First-principles data

compound, space group, case, theory, remark, result
CoSb₃, Im3̄, conduction electrons, r2SCAN with spin–orbit coupling, "The undoped crystal's own electrons and holes change the coefficient by 10 μV/K or more up to 10¹⁹ per cm³ at 600 K and up to 10²⁰ at 900 K, and the second set's often at heavier doping and lower temperature too. Those values, of which some even have their sign reversed, hang on the gap, and on giving electrons and holes the same relaxation time. HSE06 gives these bands a gap of 0.65 eV", thermopower S with 1e+18 carriers/cm³ at 600 K -40 μV K⁻¹; thermopower S with 1e+19 carriers/cm³ at 600 K -521 μV K⁻¹; thermopower S with 1e+20 carriers/cm³ at 600 K -354 μV K⁻¹; thermopower S with 1e+21 carriers/cm³ at 600 K -168 μV K⁻¹
AsS₄Y, P1̄, -, r2SCAN+rVV10, -, 1D u_rms(Y) at 0 K 0.044 angstrom; 1D u_rms(As) at 0 K 0.043 angstrom; 1D u_rms(S) at 0 K 0.057 angstrom
InLaRh, P6̄2m, -, DFT (r2SCAN), -, average linear thermal expansivity at T = 300 K 14.2 ppm/K; linear thermal expansivity α averaged over the range 300–1000 K 14.4 ppm/K; fully quasi-harmonic thermal expansion coefficient at 300 K 15.8 ppm/K; average Gruneisen parameter at 300 K 2.14; thermal pressure slope α_V·K_T at 300 K 3.8 MPa/K; zero-point volume expansion 0.30 % of volume
GaNd₃O₆, Cmc2₁, -, hybrid DFT (HSE06), -, optical permittivity ε_opt 3.78; optical index n 1.94; Δn 0.029; normal-incidence reflectivity from ε_∞ 0.103; electronic polarizability 17.2 Å³ per formula unit
Pb6Se5, C2/m, electrons, r2SCAN with spin–orbit coupling, "The undoped crystal's own electrons and holes change the coefficient by 10 μV/K or more up to 10²¹ per cm³ at 300 K, up to 10²¹ at 600 K and up to 10²¹ at 900 K, and the second set's often at heavier doping and lower temperature too. Those values hang on the overlap, and on giving electrons and holes the same relaxation time. r2SCAN can close a real gap. HSE06 gives these bands no gap", thermopower S with 1e+18 carriers/cm³ at 900 K -9 μV K⁻¹; thermopower S with 1e+19 carriers/cm³ at 900 K -10 μV K⁻¹; thermopower S with 1e+20 carriers/cm³ at 900 K -15 μV K⁻¹; thermopower S with 1e+21 carriers/cm³ at 900 K -39 μV K⁻¹
Ba2MgZrSe5, Cmc21, at 300 K, r2SCAN+rVV10, -, κ_L along a 1.7 W/(m·K); κ_lat (b axis) 0.73 W/(m·K); lattice part of the thermal conductivity along c 0.72 W/(m·K)
CuHg2AlTe4, Pmn21, at 300 K, r2SCAN+rVV10, -, heat-carrier mean free path (median) 53 nm; median phonon group velocity (heat-carrying modes) 1.4 km/s; median phonon lifetime (heat-carrying modes) 29 ps
N₄Sc₃Zr, Cmmm, -, DFT (r2SCAN), -, median phonon energy weighted by contribution to the resistivity at 77 K 25 meV
Se, C222₁, -, r2SCAN with spin–orbit coupling, -, intrinsic Seebeck coefficient at 900 K -126 μV K⁻¹
O₄Y₂Zn, C2/m, conduction electrons, r2SCAN with spin–orbit coupling, -, maximum PF/τ at 300 K 3.1 ×10¹⁰ W/(m K² s); maximum PF/τ at 600 K 8.3 ×10¹⁰ W/(m K² s); maximum PF/τ at 900 K 14 ×10¹⁰ W/(m K² s)
InAlS3, Cmc21, -, r2SCAN+rVV10 and r2SCAN, -, frequency of the most intense IR-active phonon 305 1/cm; absolute infrared intensity of the most intense band 848 km/mol; total integrated IR intensity 2453 km/mol; highest longitudinal-optic (LO) polar mode frequency 426 1/cm
AlNO₂Zn₂, Cmc2₁, -, DFT (r2SCAN), signs depend on the cell's orientation, electro-optic coefficient r33 -1.64 pm/V; electro-optic coefficient r13 1.19 pm/V; electro-optic coefficient r51 0.72 pm/V; electro-optic coefficient r23 0.45 pm/V; electro-optic coefficient r42 0.22 pm/V